Computed values

| compound | space group | method | ΔHf [eV/atom] | experiment |
|---|---|---|---|---|
| Rb6MnInO6 | P2/m | r2SCAN+U | -1.56 | - |
| AuSr2Te | Cmcm, No. 63 | r2SCAN+rVV10 | -1.32 | - |
| SnPdTe | P213, No. 198 | r2SCAN+rVV10 | -0.44 | - |
| Ba2MgUO6 | Fm-3m | r²SCAN | -3.31 | formation enthalpy -3245.9 kJ/mol (perovskite type, 298.15 K, solution calorimetry) |